formula & system & measured & functional & remark & result \\
\hline
film of cubic LaP(100) on brownmillerite Ba$_{2}$In$_{2}$O$_{5}$(100) & - & - & r2SCAN+rVV10 & - & shortest distance across 2.13 Å \\
GdB$_{6}$/InAlAs$_{2}$(001) Schottky contact & - & - & DFT (r2SCAN) & - & interface energy 0.50 J/m² \\
In2Se3-tet/PtSeTe heterobilayer & - & - & r2SCAN+rVV10 & - & binding energy 13.22 meV/Å²; spacing 3.635 Å; interface dipole 0.018 eV \\
ZrSSe on SnSe2 & - & - & HSE06 with r2SCAN's spin-orbit shift & - & theoretical lower sheet's gap 1.452 eV; theoretical upper sheet's gap 1.376 eV \\
Al(111)/Al$_{2}$O$_{3}$(100) (β-gallia type) stack & - & Al on Al2O3 (α): work of adhesion 0.89 J/m² ((0001) face, liquid metal, in vacuum, sessile drop contact angle) & r2SCAN+rVV10 & this method failed a lab check: a work of adhesion's change between two substrates & work of separation 0.35 J/m²; work of adhesion (at most twice the metal's surface energy) 0.35 J/m²; contact angle 131 degrees \\
orthorhombic Sb$_{2}$Se$_{3}$(100)/TiO$_{2}$(112) (I4$_{1}$/amd) junction & - & the interface of TiO2 with Sb2Se3: conduction band offset 0.74 eV (Sb2Se3's edge is the higher, film, from valence band offset and separately derived band gaps, HAXPES Kraut method) & r2SCAN+rVV10 with dielectric-dependent hybrid r2SCAN band edges & this method missed its lab check & valence offset (film less substrate) 2.98 eV; conduction offset (film less substrate) 0.44 eV \\
WSeTe/PtSTe heterobilayer & - & - & r2SCAN+rVV10 & - & binding energy 15.86 meV/Å²; spacing 3.961 Å; interface dipole -0.094 eV \\
film of tetragonal BaNb$_{7}$O$_{9}$(001) on hexagonal Zn(0001) & - & - & r2SCAN+rVV10 & - & work of separation 0.94 J/m²; shortest distance across 2.39 Å; contact potential -1.18 eV \\
Pnma NiGe(011) on R-3 MgPSe3(0001) & - & - & r2SCAN+rVV10 & - & shortest distance across 2.91 Å; interface dipole 0.43 eV \\
Lu on GaP(001) & - & - & r2SCAN with HSE06 band edges & this method failed a lab check: a barrier's change between two contacts on one III–V crystal; this method failed a lab check: a barrier's change between two nitrides or other such compounds on Si or Ge & electron barrier 0.78 eV; hole barrier 1.45 eV \\
Se substituting for As at the In$_{0.5}$Al$_{0.5}$As/In$_{0.5}$Ga$_{0.5}$As(001) heterointerface & 2D concentration of 1.44×10¹⁴ atoms per cm² & - & DFT (r2SCAN) & - & segregation energy (from the interior of In0.5Ga0.5As) 0.07 eV; segregation energy (from the interior of In0.5Al0.5As) -0.14 eV; partition energy (inside In0.5Al0.5As less inside In0.5Ga0.5As) 0.20 eV \\
film of bcc W(111) on hexagonal Cd(0001) & - & - & r2SCAN+rVV10 & - & work of separation 2.76 J/m²; shortest distance across 2.82 Å; contact potential 0.29 eV \\
CuPd(110)/bixbyite-type Sc$_{2}$O$_{3}$(110) stack & - & - & r2SCAN+rVV10 & - & spacing 2.04 Å \\
Pmn21 AgCd2GaS4(110) on Pnma Zr3N4(100) & - & - & r2SCAN+rVV10 & - & work of separation 1.04 J/m²; shortest distance across 2.08 Å; interface dipole 0.95 eV \\
Sb substituting for Ge at the NiGe(101)/Ge(111) interface & 2D concentration of 1.79×10¹⁴ atoms per cm² & - & hybrid DFT (HSE06) & the reference site may not be converged; an idealized interface; the same calculation in r2SCAN failed its lab check & segregation energy (from the interior of Ge) -1.31 eV; segregation energy (from the interior of NiGe) -0.54 eV; partition energy (inside NiGe less inside Ge) -0.77 eV \\
Fd-3m MgAl2O4(100) on I-42m Cu2HgGeS4(001) & - & - & r2SCAN+rVV10 with HSE06 band edges & - & valence offset (film less substrate) -3.50 eV; conduction offset (film less substrate) 2.68 eV \\
film of monoclinic MgWO$_{4}$(010) on trigonal Mg$_{4}$Ta$_{2}$O$_{9}$(0001) & - & - & r2SCAN+rVV10 & - & work of separation 1.08 J/m²; shortest distance across 2.01 Å; interface dipole 0.76 eV \\
PtSi/Si(001) Schottky contact, with segregated Ge & - & - & DFT (r2SCAN) & - & interface energy 0.82 J/m² \\
Ti$_{3}$AlC$_{2}$/c-BN(001) Schottky contact & - & - & r2SCAN with HSE06 band edges & this method failed its lab check & electron barrier 2.08 eV; hole barrier 3.70 eV \\
1L-MoS$_{2}$/Ti(10-10) & - & - & r2SCAN+rVV10 with HSE06 band edges & the sheet didn't stay whole; this method failed a lab check: a barrier's change between two contacts, against spectra & electron barrier 1.156 eV; hole barrier 0.921 eV \\
1L-arsenene/CoSi$_{2}$(111) & - & - & r2SCAN+rVV10 & - & unrelaxed work of separation 0.634 J/m²; spacing 2.456 Å; work function of the contact 5.283 eV; change of vacuum level on adding the sheet -0.828 eV \\
film of hexagonal Ho(0001) on perovskite YScO$_{3}$(110) & - & - & r2SCAN+rVV10 & this method failed a lab check: work of separation & work of separation 2.20 J/m² \\
film of Heusler Co$_{2}$FeSi(111) on hexagonal BN(0001) & - & - & r2SCAN+rVV10 & this method failed a lab check: work of separation & work of separation 0.39 J/m² \\
1L-WS$_{2}$/Tl(10-10) & - & - & r2SCAN+rVV10 & - & change of vacuum level on adding the sheet 0.520 eV \\